Computed values

Crystal & System & Method & Remark & In 3d chemical shift in binding energy, referenced to the average of all In sites in the defect-free film [eV] \\
\hline
amorphous InGaZnO_x (In/Ga/Zn molar ratio 1/2/1) & In atom (neighbours O at 2.11, 2.11, 2.13 and 2.17 Å; H at 1.88 Å; nearest metal Ga at 3.06 Å; 1.88 Å from the defect) at an O vacancy holding one H (charge +1; as H on metal; the missing O was bonded to 2 In and 1 Ga; nearest metals In at 2.0 Å, In at 2.1 Å, Ga at 3.0 Å, In at 3.3 Å and Zn at 3.3 Å) & r²SCAN ΔSCF & not checked against measurements; a learned potential made the glass; without the cell's charged background, about 0.2 eV higher per unit of positive charge & 0.11 \\